Crystal, Case, Theory, Remark, "Free-surface segregation energy from an interstitial site in bulk WSi₂ (negative if bound), solute on the TaN fracture surface [eV]"
interstitial boron at the coincidence interface joining the (110) face of tetragonal WSi₂ to the tantalum-terminated (0001) face of TaN in the WC structure, "solute coverage 1 atom per 0.71 nm², 4:9 coincidence cell, 0.2° rotation, TaN strained 3.1% and 2.3%", r2SCAN, "not checked against measurements; an idealized interface, with no sites tried inside the TaN; the host has moments that may be an artifact; the conductor would break within itself first", -3.19